{"formula": "GaP", "sg": "F-43m", "case": "Te on P's site at the Ga core of the Lomer edge dislocation, Burgers vector 1/2⟨110⟩, line along ⟨110⟩, glide plane (001), core structure: 5/7 ring, one defect per 15.4 Å of line", "xc": "r2SCAN meta-GGA", "remark": "the crystal between the cell's cores is strongly sheared", "dNN(Te) at the dislocation core, q = +1 [Å]": 2.72, "Löwdin atomic charge of Te at the dislocation core (defect charge state +1) [e]": 0.18, "core-centre distance of the minimum-energy site, charge +1 [Å]": 2.3, "excess Voronoi volume of its most stable site in the clean dislocation core, for charge state +1 [%]": 24.3}